Cu<sub>4</sub>Au<sub>4</sub>In intermetallic [Cm] by BLYP (remark: doubtful: it includes the strain energy of another functional's geometry) → mixing enthalpy with respect to C2/m Au<sub>8</sub>In and C2/m Cu<sub>8</sub>In -12.29 meV atom⁻¹